Crystal  Space group  System  measured  Theory  Remark  Result
Ti3InN  Pm-3m  -  -  DFT (PBEsol)  -  mean density of states in a window of roughly ±0.4 eV centred on EF 1.101 states/eV per atom
B20 PtAl  -  +3.6% axial strain in the [111] direction  -  TPSS  -  mean density of states in a window of roughly ±0.2 eV centred on EF 0.216 states/eV per atom; strain energy 11.24 meV atom⁻¹; uniaxial normal stress (compression negative) 6.655 GPa
niobium gallium nitride NbGaN2  P3m1  -  -  r2SCAN meta-GGA  -  mean density of states in a window of roughly ±0.2 eV centred on EF 0.398 states/eV per atom; ⟨vF⟩ 3.804 10⁵ m/s; Drude plasma energy ħω_p averaged over directions 3.649 eV; ωp (basal plane) 3.471 eV; ωp ∥ c 3.981 eV; direction-averaged ρλ 15.48 10⁻¹⁶ Ω m²
Y-Ag-Zn-Al compound YAgZnAl2  I4mm  with the lattice vectors of YCuZnAl2  -  HSE06 hybrid DFT  -  frequency of the lowest Γ-point optical mode (negative values denote imaginary frequencies) 101.9 cm⁻¹
gold zinc chloride Au2ZnCl4  I-42m  -  -  PET-OMat-S (machine-learned potential)  -  frequency of the lowest Γ-point optical mode (negative values denote imaginary frequencies) -50.30 cm⁻¹
YAlCO  P6_3mc  -  -  GW (G0W0 from HSE06)  -  calculated energy gap 2.62 eV
MgCdO2  Pmmn  -  -  MACE-MPA-0 (machine-learned potential)  -  ΔHf -1.93 eV per atom
ZnRhF6  R-3  -  -  HISS  -  magnetic moment per atom 0.12 μ_B/atom
Mg3AuGa3Ge2  P-62m  -  -  MACE-MPA-0 (machine-learned potential)  -  bulk elastic modulus 58 GPa
Cd-Sc-Ag compound CdSc3Ag2  P4/mmm  -  -  HSE06 hybrid DFT  -  bulk elastic modulus 78 GPa
BaAgSn3  I4mm  -  -  DFT-LDA  -  mean density of states in a window of roughly ±0.2 eV centred on EF 0.296 states/eV per atom
Y2Tl2TeS3  Cm  -  -  DFT (PBEsol)  -  polycrystalline longitudinal sound velocity 3.510 km/s; transverse acoustic velocity vT in polycrystalline form 1.994 km/s; Debye temperature from elastic wave velocities 220.2 K
YRuAl2  Cmcm  on the lattice of YCoAl2  -  r2SCAN meta-GGA  -  mean density of states in a window of roughly ±0.2 eV centred on EF 0.636 states/eV per atom
BaScSiF  P4/nmm  -0.75% biaxial strain in the (100) plane  -  evGW0@PBEsol  -  calculated energy gap 1.78 eV
CaMgAl  P-62m  -  -  rSCAN  doubtful  mean density of states in a window of roughly ±0.2 eV centred on EF 0.513 states/eV per atom
Hf-Pd-Ni compound HfPd2Ni  I4/mmm  -  -  r2SCAN meta-GGA  -  mean density of states in a window of roughly ±0.2 eV centred on EF 0.495 states/eV per atom; ⟨vF⟩ 3.772 10⁵ m/s
TiIr3  R-3m  -  -  DFT (PBEsol)  -  mean density of states in a window of roughly ±0.4 eV centred on EF 0.703 states/eV per atom; polycrystalline shear modulus in the Voigt-Reuss-Hill approximation 184.6 GPa; E_Hill 466.6 GPa; elastic tensor component C11 625.1 GPa; elastic tensor component C12 206.9 GPa; elastic tensor component C13 156.8 GPa
La2TiNbGe2  P-4m2  +2% biaxial strain in the (001) plane  -  r2SCAN meta-GGA  -  lattice strain perpendicular to the (001) planes -2.637 %
LuClI2  P2_1/m  -  -  rVV10  -  ΔHf -1.89 eV per atom
Zr-Ga compound Zr3Ga  Pm-3m  -  -  SCAN+rVV10  -  volume per atom 20.2 Å3/atom
Ti3InO  Pm-3m  -  -  HISS  doubtful  volume per atom 15.5 Å3/atom
magnesium zinc cadmium telluride MgZn2Cd2Te5  P1  -  -  PET-OMat-S (machine-learned potential)  -  ΔHf -0.55 eV per atom
W3MoS5Se3  P3m1  uniaxial strain ∥ [11-20]: +1.6%, transverse dimensions constant  -  HSE06+D3(BJ)  -  calculated energy gap 0.96 eV
RaPbSe2  R-3m  -  -  PET-MAD-S 1.6 (machine-learned potential)  without LO-TO splitting  highest phonon wavenumber at q = 0 (without LO–TO splitting) 145 cm⁻¹
ZnHg3SeTe3  R3m  -  -  DFT (PBEsol)  -  volume per atom 31.3 Å3/atom
lithium cadmium bromide Li2CdBr4  P-42m  -  -  PBEsol+U+D3(BJ)-ATM  -  elastic tensor component C13 17.02 GPa; elastic tensor component C33 23.64 GPa; elastic tensor component C44 10.74 GPa; ν (Hill average) 0.348; polycrystalline longitudinal sound velocity 2.586 km/s; transverse acoustic velocity vT in polycrystalline form 1.250 km/s
alpha-VIr  -  uniaxial strain ∥ [010]: +2.4%, transverse dimensions constant  -  r2SCAN meta-GGA  -  mean density of states in a window of roughly ±0.2 eV centred on EF 0.537 states/eV per atom; ⟨vF⟩ 2.986 10⁵ m/s; strain energy 10.49 meV atom⁻¹; uniaxial normal stress (compression negative) 10.06 GPa
La2Pd2PSbO2  P4mm  -  -  SevenNet-0 (machine-learned potential)  doubtful: it relaxed to a cell whose proportions differ from the given one's by over 8%  ΔHf -1.87 eV per atom
zinc-blende HgSe  F-43m  -  thermal conductivity = 1 W/(m K) (300 K)  DFT (PBEsol)  -  average κL at room temperature 1.591 W/(m K); average lattice thermal conductivity of the isotopically pure crystal at room temperature 1.596 W/(m K)
GaBAsSb  Pmm2  -  -  r2SCAN meta-GGA  -  D_calc 5.611 g cm⁻³; mean nearest-neighbour distance 2.292 Å; length of lattice vector a 3.810 Å; lattice constant b 3.849 Å; c-axis length 5.595 Å; average B-site bond length (4 nearest neighbors) 2.265 Å
cubic AlP  -  [110]–[001] shear strain: +3%  unstrained AlP (zincblende, F-43m): band gap = 2.45 eV (298 K, indirect)  HSE06 hybrid DFT  -  calculated energy gap 2.15 eV
indium aluminum antimonide InAl4Sb5  I-4m2  (001) biaxial strain, ε∥ = -2.4%, ε⊥ = 0  -  r2SCAN meta-GGA  -  strain energy 14.00 meV atom⁻¹; average in-plane normal stress (+ tensile, − compressive) -3.227 GPa